DFT results

compound & space group & system & method & lattice thermal conductivity [W/(m K)] & isotopically pure lattice thermal conductivity [W/(m K)] & lattice thermal conductivity in 100 nm grains [W/(m K)] & lattice thermal diffusivity [mm²/s] & isochoric heat capacity [MJ/(m³ K)] & heat capacity weighted anharmonic linewidth percent of frequency \\
\hline
Sc$_2$VO$_4$(AsO$_4$) & I-4m2, No. 119 & T = 300 K & r2SCAN meta-GGA & 4.4 & 4.4 & 3.7 & 1.7 & 2.59 & 2.9 \\